DFT results

According to r²SCAN ΔSCF, Sr on La's site next to Zr on La's site in hexagonal La2O3 (P-3m1) (charge 0, atom: Sr with 7 O at 2.42 to 2.97 Å, part of the defect) (remark: such values missed their lab check, which had only other elements) has a ΔE_B(Sr 3d) relative to Sr_La (q = -1) of 0.27 eV, an initial-state term of ΔE_B(Sr 3d) (reference: Sr on the La site, defect charge -1) of 0.25 eV and a final-state relaxation contribution to the Sr 3d BE shift (reference: Sr on the La sublattice at charge -1) of 0.02 eV.